Calculated properties

When dicobalt hexacarbonyl tert-butylacetylene adsorbed on a full inhibitor layer of (dimethylamino)trimethylsilane (bound by SiMe3(NMe2) + H* → SiC3H9* + C2H7N; 2.8 per nm²), less one molecule per cell, on a-SiO2 slab with 4.1 surface OH per nm² (simulation cell cross-section 1.45 nm²) is calculated with ωB97M-V//r2SCAN+rVV10 (remark: not checked against measurements; its electronic state is in doubt; one patch of a glass that a learned potential made; the slab has a lower form), the molecular adsorption energy, E(surface + molecule) − E(surface) − E(molecule) is -0.94 eV.

When tetrakis(dimethylamido)hafnium adsorbed on a full inhibitor layer of butyltrihydroxysilane (bound by Si(nBu)(OH)3 + OH* → SiC4H11O3* + H2O; 4.2 per nm²), less one molecule per cell, on a-HfO2 slab with 6.7 surface OH per nm² (simulation cell cross-section 1.19 nm²) is calculated with ωB97M-V//r2SCAN+rVV10 (remark: not checked against measurements; one patch of a glass that a learned potential made; the reference layer relaxed to a lower form), the molecular adsorption energy, E(surface + molecule) − E(surface) − E(molecule) is -1.05 eV.

We ran optB88-vdW//r2SCAN+rVV10 on MoOCl4 adsorbed on bare TiC(100) surface (simulation cell cross-section 1.21 nm²) (remark: not checked against measurements) and found that its molecular adsorption energy, E(surface + molecule) − E(surface) − E(molecule) is -3.67 eV.

We ran ωB97M-V//r2SCAN+rVV10 on tetrakis(dimethylamido)hafnium adsorbed on a full inhibitor layer of (dimethylamino)trimethylsilane (bound by SiMe3(NMe2) + H* → SiC3H9* + C2H7N; 3.4 per nm²) on Si(100)-(2×1) with one Si–OH and one Si–H per dimer and all Si–OH sites along the same edge of the row (simulation cell cross-section 1.18 nm²) (remark: not checked against measurements) and found that its molecular adsorption energy, E(surface + molecule) − E(surface) − E(molecule) is -0.67 eV.

We ran optB88-vdW//r2SCAN+rVV10 on bis(ethylcyclopentadienyl)ruthenium adsorbed on a full inhibitor layer of benzaldehyde (bound by benzaldehyde → benzaldehyde*; 2.2 per nm²) on bare TiN(100) surface (simulation cell cross-section 1.78 nm²) (remark: not checked against measurements) and found that its molecular adsorption energy, E(surface + molecule) − E(surface) − E(molecule) is -1.06 eV.

We ran r2SCAN+rVV10 on bis(acetylacetonato)dioxomolybdenum adsorbed on distorted cubic TaN(100), bare (simulation cell cross-section 1.54 nm²) (remark: not checked against measurements; a structure isn't fully relaxed; crowded by its periodic images; the adsorbed molecule has a nearly broken bond; the ideal slab's distortion is peculiar to this cell) and found that its molecular adsorption energy, E(surface + molecule) − E(surface) − E(molecule) is -8.20 eV.

When MoCl5 adsorbed on a full inhibitor layer of 1,2-ethanedithiol (bound by ethanedithiol + OH* → C2H5S2* + H2O; 2.7 per nm²) on a-Al2O3 slab with 7.2 surface OH per nm² (simulation cell cross-section 1.11 nm²) is calculated with HSE06-D3(BJ)//r2SCAN+rVV10 (remark: not checked against measurements; one patch of a glass that a learned potential made; the reference layer relaxed to a lower form; the slab has a lower form), the molecular adsorption energy, E(surface + molecule) − E(surface) − E(molecule) is -1.49 eV.

When dicarbonyl(cyclopentadienyl)cobalt adsorbed on a full inhibitor layer of (dimethylamino)trimethylsilane (bound by SiMe3(NMe2) → SiC5H14N* + ½ H2; 2.0 per nm²), less one molecule per cell, on bare Co(0001) slab (simulation cell cross-section 1.47 nm²) is calculated with optB88-vdW//r2SCAN+rVV10 (remark: not checked against measurements), the molecular adsorption energy, E(surface + molecule) − E(surface) − E(molecule) is -2.72 eV.

We ran optB88-vdW//r2SCAN+rVV10 on dicarbonyl(cyclopentadienyl)(ethyl)ruthenium adsorbed on a full inhibitor layer of aniline (bound by aniline → C6H6N* + ½ H2; 5.4 per nm²) on bare Cu(111) (1.48 nm² cell) (remark: not checked against measurements) and found that its molecular adsorption energy, E(surface + molecule) − E(surface) − E(molecule) is -0.63 eV.

We ran optB88-vdW//r2SCAN+rVV10 on bis(diethylamino)silane adsorbed on a full inhibitor layer of aniline (bound by aniline → C6H6N* + ½ H2; 2.7 per nm²) on bare W(110) (1.48 nm² cell) (remark: not checked against measurements) and found that its molecular adsorption energy, E(surface + molecule) − E(surface) − E(molecule) is -1.03 eV.

When MoCl5 adsorbed on a full inhibitor layer of butylphosphonic acid (bound by BuPO3H2 → PC4H10O3* + H*; 2.8 per nm²) on w-CoO(0001) with a bridging OH density of 5.7 × 10¹⁴ cm⁻² (Co native oxide model) (simulation cell cross-section 1.40 nm²) is calculated with HSE06-D3(BJ)//r2SCAN+rVV10 (remark: not checked against measurements), the molecular adsorption energy, E(surface + molecule) − E(surface) − E(molecule) is -1.40 eV.

When H2 adsorbed on a full inhibitor layer of trimethoxy(propyl)silane (bound by Si(nPr)(OMe)3 → SiC5H13O2* + CH2O* + ½ H2; 2.0 per nm²) on bare Mo(110) slab (simulation cell cross-section 1.54 nm²) is calculated with rev-vdW-DF2//r2SCAN+rVV10 (remark: r2SCAN+rVV10 missed its lab check on layers' densities and losses), the molecular adsorption energy, E(surface + molecule) − E(surface) − E(molecule) is -0.05 eV.

We ran r2SCAN+rVV10 on tetrakis(tert-butoxo)hafnium adsorbed on amorphous Si2N2O surface terminated with 1.7 NH2, 3.4 OH and 3.4 NH groups per nm² (simulation cell cross-section 1.18 nm²) (remark: not checked against measurements; a lower, reacted state exists; crowded by its periodic images; one patch of a glass that a learned potential made; the slab has a lower form) and found that its molecular adsorption energy, E(surface + molecule) − E(surface) − E(molecule) is -1.33 eV.

We ran optB88-vdW//r2SCAN+rVV10 on MoCl5 adsorbed on a full inhibitor layer of 3-hexyne (bound by hexyne → C6H10*; 0.6 per nm²) on disordered RuO2 layer on Ru(0001), with 3.8 OH per nm² (a model of ruthenium's native oxide) (1.57 nm² cell) (remark: not checked against measurements; its electronic state is in doubt; one patch of a glass that a learned potential made) and found that its molecular adsorption energy, E(surface + molecule) − E(surface) − E(molecule) is -1.95 eV.

When H2 adsorbed on amorphous TiO2 with 4.1 OH per nm², carrying the product of O-H* + Mo(cht)(CO)3 → O-Mo(CO)3(cht·H)* (1.46 nm² cell) is calculated with optB88-vdW//r2SCAN+rVV10 (remark: not checked against measurements; one patch of a glass that a learned potential made), the molecular adsorption energy, E(surface + molecule) − E(surface) − E(molecule) is -0.12 eV.

We ran optB88-vdW//r2SCAN+rVV10 on HfCl4 adsorbed on a full inhibitor layer of (dimethylamino)trimethylsilane (bound by SiMe3(NMe2) → SiC5H14N* + ½ H2; 2.2 per nm²), less one molecule per cell, on bare Ru(10-10) slab (simulation cell cross-section 0.92 nm²) (remark: not checked against measurements; its electronic state is in doubt; r2SCAN+rVV10's magnetism here may be an artefact) and found that its molecular adsorption energy, E(surface + molecule) − E(surface) − E(molecule) is -3.18 eV.